LDA run on In2Ga2Al3N7 (R3m, rhombohedral), point defect Si(Al) (site 2 of 3), x_Si = 16.7% finished: calculated energy gap between occupied and unoccupied states = 0.000 eV
B3LYP run on Ca2OsInO6 (P21/c), neutral F interstitial, 40-atom cell (remark: not the ground state) finished: calculated energy gap between occupied and unoccupied states = 1.090 eV, total spin magnetic moment of the cell = 11 Bohr magnetons, highest spin moment of any atom = 1.624 Bohr magnetons
WC run on In2GaAlSb4 (P-4m2), neutral Al-on-Ga antisite, 32-atom cell finished: calculated energy gap between occupied and unoccupied states = 0.150 eV
PBEsol run on chalcopyrite cadmium germanium arsenide (I-42d, tetragonal), point defect Fe(Ge), on 1 of 8 sublattice sites (remark: doubtful: the moment doesn't fit the electron count, so bands are partly filled on this k-mesh) finished: calculated energy gap between occupied and unoccupied states = 0.000 eV
rVV10 run on P2Se (P21/m, monoclinic), point defect S(P) (next to 3 P), on 1 of 16 sublattice sites finished: calculated energy gap between occupied and unoccupied states = 0.000 eV
r²SCAN0 run on scheelite-type yttrium orthovanadate, point defect La(V), on 1 of 4 sublattice sites finished: calculated energy gap between occupied and unoccupied states = 3.127 eV, total spin magnetic moment of the cell = 2 Bohr magnetons, highest spin moment of any atom = 0.593 Bohr magnetons
HSE06+D3(BJ) run on HfSn3S6Se2 (Pm, monoclinic), point defect V(Se)^× (site 2 of 2), supercell size: 24 atoms finished: calculated energy gap between occupied and unoccupied states = 0.000 eV
vdW-DF-cx run on CsKCd2P2 (P-3m1), neutral P vacancy, 24-atom cell finished: calculated energy gap between occupied and unoccupied states = 0.000 eV
r2SCAN run on Cu2CdSnTe4 (I-42m, tetragonal), point defect Si(Te), on 1 of 16 sublattice sites finished: calculated energy gap between occupied and unoccupied states = 0.000 eV
revTPSS run on Rb2Ag2SeTe (P-6m2, hexagonal) finished: calculated energy gap between occupied and unoccupied states = 0.033 eV
PBEsol run on ScZnRhO4 (Imma, orthorhombic), point defect Ru(Rh), on 1 of 4 sublattice sites finished: calculated energy gap between occupied and unoccupied states = 0.000 eV
r²SCAN0 run on YTiSi2O7 (C2, monoclinic), point defect V(O)^× (site 2 of 4), supercell size: 33 atoms finished: calculated energy gap between occupied and unoccupied states = 4.238 eV, total spin magnetic moment of the cell = 3 Bohr magnetons, highest spin moment of any atom = 0.784 Bohr magnetons
PBEsol run on Hg2ZnSeTe2 (P3m1, trigonal), point defect Se(Hg)^× (next to 4 Te), supercell size: 24 atoms finished: calculated energy gap between occupied and unoccupied states = 0.000 eV
HSE06 run on TaNb5As2P4 (P1, triclinic), point defect V(P)^× (site 3 of 4), supercell size: 48 atoms finished: calculated energy gap between occupied and unoccupied states = 0.000 eV
HSE06 run on Sr2OBr2 (Ibam, orthorhombic), point defect P(O), on 1 of 6 sublattice sites finished: calculated energy gap between occupied and unoccupied states = 1.505 eV, total spin magnetic moment of the cell = 1 Bohr magnetons
HISS run on Sr3VN3 (Cmcm), neutral N vacancy (site 1 of 2), 28-atom cell finished: calculated energy gap between occupied and unoccupied states = 0.818 eV, total spin magnetic moment of the cell = 1 Bohr magnetons